Simulation summary

DFT-r2SCAN predicts that monoclinic YAuGa (space group C2/m) has a mean distance from the Au site to its 10 nearest neighbours of 2.981 Å.